Computed values

C (Fd-3m), Si on C's site next to a vacancy of C, net spin 1 μB at charge +1 and 2 μB at charge 0 / HISS (remark: such values missed their lab check) / vertical emission energy for recombination of a conduction band electron with the defect in charge state +1: 5.80 eV / vertical optical transition energy for hole ionization at q = +1: 0.22 eV
adsorbate-free (111) surface of CoSi2 with Si/Co/Si as its top three atomic layers, surface Si atom (bonded to 3 Co and 2 Si, and to F of the adsorbate; 0.3 Å below the adsorbate-free surface's top heavy atom; one of 2 alike) beside intact adsorbed MoF6, adsorption density 0.91 nm⁻² / r2SCAN+rVV10 (remark: partly dissociated, with a bond stretched by over 18%; at best metastable, as a reacted form is lower) / smallest bonded Si–Co distance: 2.29 Å / length of the longest silicon–cobalt bond: 2.39 Å / bond distance R(Si–Si): 2.48 Å / distance from surface Si to the bonded F atom of the adsorbate: 1.69 Å
Ga2O3 with an amorphous structure, O atom (of a hydroxyl; neighbours Ga at 1.91 Å (which has 4 O), Ga at 2.05 Å (6 O), Ga at 2.30 Å (6 O); H at 0.976 Å; 0.98 Å from the defect) at interstitial H (charge +1; as a hydroxyl; nearest metals Ga at 2.3 Å, Ga at 2.4 Å, Ga at 2.7 Å, Ga at 2.7 Å and Ga at 3.0 Å) / r2SCAN (remark: not checked against measurements; a learned potential made the glass; without the cell's charged background, about 0.2 eV higher per unit of positive charge; with the core hole its sign may differ) / initial-state O 1s core-level binding energy shift relative to the O average in the defect-free film: 1.14 eV / defect-induced initial-state shift in the O 1s binding energy of the same atom: 1.76 eV
amorphous InZnO_x (In/Zn = 2/1), O atom (bonded to 1 In and 3 Zn at 2.01 to 2.11 Å), quenched sample no. 6, free of defects / HSE06 on r2SCAN geometries (remark: such values missed their lab check; a learned potential made the glass) / electric quadrupole coupling constant C_Q of the O-17 nucleus: -3.26 MHz
tetragonal PbTiO3 (P4mm), Er on Pb's site / HSE06 (remark: this method missed its lab check on levels) / zero-phonon line (ZPL) for hole capture at q = 0: 2.85 eV / dFC (hole capture, initial charge state 0): 0.85 eV / avg. phonon energy (h⁺ capture at q = 0): 79 meV / lower bound on the Huang–Rhys factor S for hole capture in charge state 0: 10.8 / classical barrier ΔEb for non-radiative hole capture in the 0 charge state: 1.18 eV / free-to-bound emission peak (radiative hole capture, initial q = 0): 2.00 eV
hexagonal La2O3, Si-vacancy pair (Si(La)–V(O)), charge state 0, total spin 1/2, O site with CN = 4 (avg. O–La 2.39 Å), point group ≈ Cs / DD-PBE0 on HSE06 geometries (remark: this charge is never the stable one) / net spin magnetization summed over all La sites: 0.62 electrons / net spin magnetization summed over all O sites: 0.36 electrons / net spin magnetization summed over all Si sites: 0.02 electrons
sapphire (Al2O3), Hf-H pair (Hf(Al)–H(i)), charge -1, spin 1/2, about C1 symmetry, nucleus: Al with 6 O at 1.83 to 1.98 Å, 3.66 Å from the atom with the most spin / HSE06 (remark: the isotropic part lacks core polarization) / a_iso(²⁷Al): 20.6 MHz / b(²⁷Al) = (A∥ − A_iso)/2: 0.84 MHz
surface reaction SiH3N(CH3)2* → N(CH3)2* + SiH3* over Si-terminated C54-phase TiSi2(111) pre-covered by 4.4 adsorbed CH3CH(CH3)O per square nanometre, surface cell area 1.36 nm² / harmonic transition-state theory on RPBE//rev-vdW-DF2 (remark: the layer has a lower arrangement that the search missed; the surface itself rearranges; counts from the reactant's rearranged layer; the top may be too high, as its layer is in a higher form than the reactant's; the search may have missed a lower arrangement of the layer; may be too fast, as any rise to the separated fragments isn't counted) / log₁₀ of the reaction probability per gas-surface collision at 300 °C, without blocking by the layer: -44.5
NH2 adsorbed on Ru(0001) precovered with 1.3 hfac per nm², 1.59 nm² cell, hfac: hexafluoroacetylacetonate / r2SCAN+rVV10//rev-vdW-DF2 (remark: the same calculation in rev-vdW-DF2 missed its lab check on clean surfaces; the clean surface's cell may differ in width) / change in adsorption energy relative to the clean surface (positive = weaker binding): -0.04 eV
Nb-Al compound NbAl3 (I4/mmm), vanadium diffusion by exchange with a vacancy, substitutional on the Al site, paired with V_Al / optB86b-vdW on r2SCAN geometries (remark: not checked against measurements; an upper bound; activation energies built on it missed their lab check) / in-plane migration barrier, (001) plane: 1.19 eV / upper limit on the migration energy for diffusion in all three dimensions: 1.44 eV / highest saddle-point energy for solute jumps, relative to the most stable solute–vacancy pair: 0.94 eV
Si2H6* → SiH3SiH2* + H*, Co/Si-terminated CoSi(100), 1.3 iPr-amd nm⁻² precoverage, 1.56 nm² cell, iPr-amd: N,N'-diisopropylacetamidinate / rev-vdW-DF2 (remark: this method missed its lab check on clean surfaces' barriers; it may split as it lands) / forward activation barrier from the adsorbed reactant: 0.46 eV
amorphous multicomponent oxide with In, Ga and Zn cations in a mole ratio of 1:3:6, In atom (bonded to 5 O; 3.72 Å from the defect) at interstitial H (charge -1; as H on metal; nearest metals Zn at 1.6 Å, Zn at 1.8 Å, Ga at 2.5 Å, Zn at 3.1 Å and In at 3.2 Å) / r2SCAN (remark: not checked against measurements; a learned potential made the glass; usually not the lowest form at this charge; without the cell's charged background, about 0.2 eV higher per unit of positive charge; with the core hole its sign may differ) / initial-state In 1s core-level binding energy shift relative to the In average in the defect-free film: -0.02 eV / defect-induced initial-state shift in the In 1s binding energy of the same atom: 0.04 eV
gaseous MoCl4(PMe3)2, name: tetrachlorobis(trimethylphosphine)molybdenum / G0W0@ωB97X-D3(BJ)//ωB97X-D3(BJ) (remark: not checked against measurements) / binding energy of occupied level 25, counted from the highest, with levels of like energy grouped: 24.7 eV / binding energy of occupied level 26, counted from the highest, with levels of like energy grouped: 24.7 eV
bare wurtzite ZnO(10-10), surface O atom (bonded to 3 Zn, and to Hf of the adsorbate; 0.2 Å below the adsorbate-free surface's top heavy atom; one of 2 alike) beside intact adsorbed HfCl4, coverage 0.75 per nm² / HSE06 ΔSCF on r2SCAN+rVV10 geometries (remark: its lab check passed, but had no case like this) / O 1s BE (vs. E_vac of the adsorbate-free surface, one-point calibration to experiment): 535.80 eV / O 1s binding energy shift relative to the substrate peak: 0.43 eV
an intermediate of the gas-phase silylation RuF5 + Si2Cl6 → Ru(SiCl3)F4 + SiCl3F, quartet, whose only reacting bonds are the old Ru-F and the new Si-F / ωB97M-V//ωB97X-D3(BJ) (remark: not checked against measurements) / H(298 K) − ΣH(free reactants, 298 K): -161.4 kJ/mol
amorphous multicomponent oxide with In, Ga and Zn cations in a mole ratio of 1:4:1, Zn atom (bonded to 4 O; 2.63 Å from the defect) at an O vacancy holding two H (charge +2; as one H on metal and a hydroxyl; the missing O was bonded to 3 Ga and 1 Zn; nearest metals Ga at 1.8 Å, Ga at 2.0 Å, Ga at 2.4 Å, Zn at 2.7 Å and Ga at 3.5 Å) / LAK on r2SCAN geometries (remark: such values missed their lab check; a learned potential made the glass) / ⁶⁷Zn quadrupole coupling constant (C_Q): -22.9 MHz
amorphous InGaO_x (In/Ga = 1/1), In atom (bonded to 4 O and 1 H; to 5 O without the defect; 1.84 Å from the defect) at an O vacancy holding one H (charge +1; as H on metal; the missing O was bonded to 1 In and 2 Ga; nearest metals Ga at 1.6 Å, In at 2.1 Å, Ga at 2.1 Å, In at 3.5 Å and Ga at 3.7 Å) / r2SCAN (remark: such values missed their lab check, which had only other elements; a learned potential made the glass) / QCC C_Q for In-115: 247 MHz / electric-field-gradient (EFG) asymmetry η: 0.30
rutile SnO2 (P42/mnm), Tc replacing Sn (Tc(Sn)), charge +2, spin 1/2, about D2h symmetry, nucleus: Tc with 6 O at 1.89 to 1.93 Å, part of the defect and with the most spin / PBEsol on HSE06 geometries (remark: transition-metal guests' couplings missed their lab check; the orbital term is left out, and may be large) / ⁹⁹Tc Fermi contact coupling: -145 MHz / ⁹⁹Tc dipolar hyperfine constant b (A∥ = a + 2b): -123 MHz
Nb4N3 (I4/mmm), dissolved Hf, rich limits set by the pure elements or spontaneous vacancies, ignoring other compounds / RPBE on r2SCAN geometries (remark: the same calculation in r2SCAN missed its lab check) / Q (V_Nb mechanism, equilibrium, Nb-rich, from the most stable site): 5.05 eV / N-rich equilibrium activation enthalpy of diffusion via V_Nb, with its most stable site as the zero of energy: 3.68 eV
β-Si3N4, Ag replacing Si (Ag(Si)), charge +1, spin 2, about Cs symmetry, nucleus: N with 2 Si at 1.76 Å and 1 Ag at 2.03 Å, with the most spin / HSE06 (remark: the ground state is unsure) / nitrogen-14 hyperfine interaction tensor eigenvalue closest to zero: 2.76 MHz / ¹⁴N HFC principal value Aii (second largest in magnitude): 12.8 MHz / ¹⁴N hyperfine A-tensor eigenvalue with the largest absolute value: 29.1 MHz / core-polarization contribution to the ¹⁴N isotropic hyperfine coupling constant: -12.0 MHz
the reaction AlI3* → AlI2* + I* on Al/Rh-terminated RhAl(110) / RPBE//rev-vdW-DF2 (remark: it probably has a faster way to split; no saddle, as the path falls straight to the products; the top lies below the separated reactants or products) / energy barrier of the proposed pathway from the adsorbed reactant: -0.20 eV
amorphous multicomponent oxide with In, Ga and Zn cations in a mole ratio of 1:1:4, O atom (bonded to 1 Ga and 2 Zn; 3.26 Å from the defect) at interstitial H (charge -1; as a hydroxyl; nearest metals Ga at 2.5 Å, Zn at 2.6 Å, Zn at 2.6 Å, Zn at 2.9 Å and Ga at 2.9 Å) / HSE06 on r2SCAN geometries (remark: such values missed their lab check; a learned potential made the glass; it may ionize in a larger cell; metals trap two of the electrons, and in HSE06 such forms are almost never as stable as charge +1) / electric quadrupole coupling constant C_Q of the O-17 nucleus: 5.14 MHz
Ru atom dissolved interstitially in amorphous Ru50Ti50, largest-void insertion with ionic relaxation, mean of the per-site values / RPBE on r2SCAN geometries (remark: the same calculation in r2SCAN missed its lab check; a learned potential made the glass; the glass settled further at some sites; some hops end in hardly any well; single hops understate the barrier to diffusion) / activation energy of the lowest-barrier elementary jump: 1.05 eV
HfSiO4 (I41/amd), Ti on Hf's site next to a vacancy of O, in its lowest form at each charge / HSE06 (remark: the supercell may bias an open shell's anisotropy; not checked against measurements) / defect level E(+1/0) − Ev, hydrostatic strain with ΔV/V₀ = -1.5%: 3.618 eV / defect level E(+1/0) − Ev, hydrostatic strain with ΔV/V₀ = +1.5%: 4.044 eV / thermodynamic transition level ε(+1/0) relative to the valence band maximum under -2% biaxial strain in the (001) plane: 3.460 eV / ε(+1/0) − E_VBM for the lowest-energy orientation under [100] uniaxial stress at -1% strain: 3.828 eV / ε(+1/0) − E_VBM for the lowest-energy orientation under [100] uniaxial stress at +1% strain: 4.002 eV